DFT results

| Compound | Symmetry | Case | Theory | Remark | Result |
|---|---|---|---|---|---|
| silicon (Si) | - | Se–O complex (Se_{Si}–O_{i}), charge 0, Cs symmetry, local vibrational mode: the 2nd highest of 2, mostly of atoms other than the defect's O | HSE06 at r²SCAN's lattice | - | harmonic wavenumber for a supercell of 64 lattice sites with single-k-point sampling 648 cm^-1 |
| gaseous Ru(CO) | - | name: carbonylruthenium | ωB97X-D3(BJ) | - | harmonic wavenumber of normal mode 1 of 4 in order of increasing frequency 376 cm^-1; harmonic wavenumber of normal mode 2 of 4 in order of increasing frequency 377 cm^-1; harmonic wavenumber of normal mode 3 of 4 in order of increasing frequency 545 cm^-1; harmonic wavenumber of normal mode 4 of 4 in order of increasing frequency 2048 cm^-1 |
| alpha-quartz silica | P3_221 | H–O complex (H_{i}–O_{i}), charge +1, C1 symmetry, local vibrational mode: the 2nd highest of 3, a bend or wag of H across its bond to O | r2SCAN | - | ν_harm 1508 cm^-1; ¹⁸O-labelled mode wavenumber in the harmonic approximation (label replacing the ¹⁶O of the defect) 1505 cm^-1; localized-mode frequency in the harmonic approximation with an O at 1.46 Å from the defect's O labeled as ¹⁸O rather than ¹⁶O 1506 cm^-1 |
| monoclinic HfO2 | P21/c | N on O's site next to Sr on Hf's site, charge +2, at a 3-fold site of O, C1 symmetry, local vibrational mode: the highest of 2, mainly a stretch of O-N | HSE06 at r²SCAN's lattice | its lab check passed, but had no case like this | harmonic wavenumber for a supercell of 96 lattice sites with single-k-point sampling 1197 cm^-1 |